ordered Sn$_{3.5}$Si$_{2.5}$C in R3m, no. 160 was studied in r2SCAN, where its density of states within about 0.4 eV of the Fermi energy equals 0.153 states/eV per atom. LaFe$_3$O$_4$ in Pm-3n, no. 223 was studied in PBEsol+SOC, where its density of states within about 0.4 eV of the Fermi energy equals 0.873 states/eV per atom, its largest single-site spin moment (m$_{max}$) equals 2.956 Bohr magnetons and its largest absolute orbital contribution to an atom's magnetic moment equals 0.094 Bohr magnetons. FeGa$_2$Al$_6$ in P-62m, no. 189 (++− spin pattern) was studied in PBEsol+SOC, where its density of states within about 0.4 eV of the Fermi energy equals 0.340 states/eV per atom, its largest single-site spin moment (m$_{max}$) equals 0.469 Bohr magnetons, its largest absolute orbital contribution to an atom's magnetic moment equals 0.005 Bohr magnetons and its energy relative to the FM-initialized state equals -2.948 meV per Fe atom. Fe$_3$Co$_3$PdNi$_5$ in Pmm2, no. 25 (at 12 gigapascals) was studied in r2SCAN, where its density of states within about 0.4 eV of the Fermi energy equals 0.574 states/eV per atom, its spin polarization near E$_F$ equals -54.83 % and its largest single-site spin moment (m$_{max}$) equals 3.046 Bohr magnetons. Within PBEsol, VSnO$_4$ in I4$_1$md, no. 109 (↑↑↓↓ spin order) is found to have a density of states within about 0.4 eV of the Fermi energy of 0.411 states/eV per atom, a largest single-site spin moment (m$_{max}$) of 0.901 Bohr magnetons and an E − E(FM start) of 47.97 meV per V atom. TaW$_3$SSe$_7$ in P3m1, no. 156 was studied in rev-vdW-DF2, where its density of states within about 0.4 eV of the Fermi energy equals 0.222 states/eV per atom. Sr$_3$RuFe$_2$O$_9$ in P-3m1, no. 164 (biaxially strained by +1% in the (11-20) plane) was studied in PBEsol, where its density of states within about 0.4 eV of the Fermi energy equals 0.392 states/eV per atom, its spin polarization near E$_F$ equals 24.55 %, its largest single-site spin moment (m$_{max}$) equals 2.809 Bohr magnetons, its energy relative to the unstrained structure equals 2.069 meV/atom and its mean in-plane stress σ$_∥$ (positive = tensile) equals 3.077 GPa. InSb (indium(III) antimonide) in Cmcm, no. 63 (at 1 gigapascals) was studied in PBEsol, where its density of states within about 0.4 eV of the Fermi energy equals 0.374 states/eV per atom. Within r2SCAN, MgFePd$_6$ in Cmmm, no. 65 is found to have a density of states within about 0.4 eV of the Fermi energy of 0.738 states/eV per atom, a spin polarization near E$_F$ of -32.31 %, a largest single-site spin moment (m$_{max}$) of 3.531 Bohr magnetons and an energy relative to the ordered I4mm structure of 0.977 meV/atom. Pt$_2$CoRu$_5$Al$_8$ in I4/mmm, no. 139 (biaxially strained by -1% in the (100) plane) was studied in r2SCAN, where its density of states within about 0.4 eV of the Fermi energy equals 0.446 states/eV per atom, its energy relative to the unstrained structure equals 3.796 meV/atom and its mean in-plane stress σ$_∥$ (positive = tensile) equals -4.604 GPa. Ba$_5$YO$_6$ in C2/m, no. 12 was studied in r2SCAN, where its density of states within about 0.4 eV of the Fermi energy equals 0.175 states/eV per atom. Within SCAN, CaFe$_4$Sb$_{12}$ skutterudite (antiferromagnetic order between adjacent (110) planes) is found to have a density of states within about 0.4 eV of the Fermi energy of 0.425 states/eV per atom and a largest single-site spin moment (m$_{max}$) of 1.035 Bohr magnetons. Within PBEsol, Lu$_3$TiO in P4/mmm, no. 123 (keeping the Gd$_3$TiO lattice) (remark: doubtful) is found to have a density of states within about 0.4 eV of the Fermi energy of 1.163 states/eV per atom and a largest single-site spin moment (m$_{max}$) of 1.248 Bohr magnetons. Within v2-sregTM, MgMnSn in P4/nmm, no. 129 (antiferromagnetic order between adjacent (110) planes) is found to have a density of states within about 0.4 eV of the Fermi energy of 0.663 states/eV per atom and a largest single-site spin moment (m$_{max}$) of 3.295 Bohr magnetons. La2Fe4AsPN2 in Amm2 (no spin) was studied in vdW-DF2, where its density of states within about 0.4 eV of the Fermi energy equals 0.996 states/eV per atom and its total energy with respect to the ferromagnetically initialised solution equals 0.01 meV per Fe atom. Ti$_3$C$_2$Si MAX phase (biaxially strained by +3% in the (10-10) plane) was studied in HSEsol, where its density of states within about 0.4 eV of the Fermi energy equals 0.257 states/eV per atom, its energy relative to the unstrained structure equals 29.20 meV/atom and its mean in-plane stress σ$_∥$ (positive = tensile) equals 12.82 GPa.